DFT results

Crystal; Symmetry; Case; Functional; Longest Rb bond length in the first coordination shell [Å]; Strain perpendicular to the (100) plane [%]
Rb3KCa2Pb2; Pm; +0.5% biaxial strain in the (100) plane; r2SCAN meta-GGA; 4.790; -0.465